Calculated properties

When TiSi2Se6 in #162 is calculated with HSE06 hybrid DFT (remark: without LO-TO splitting), the highest zone-center phonon is 360 cm⁻¹. We ran DFT-LDA on InAlGa2Sb4 in #38 (remark: without LO-TO splitting) and found that its highest zone-center phonon is 318 cm⁻¹. When rutile RuO2 is calculated with r2SCAN meta-GGA (remark: without LO-TO splitting), the highest zone-center phonon is 711 cm⁻¹. Measurements on it find a highest zone-centre phonon of 716 cm⁻¹ (rutile, single crystal, B2g, highest of Raman-active modes only, Raman scattering). We ran PET-OMat-S (machine-learned potential) on ordered Ba0.5Ca0.5N2 in #5 ((001) in-plane biaxial strain of -3%) (remark: without LO-TO splitting) and found that its highest zone-center phonon is 1600 cm⁻¹.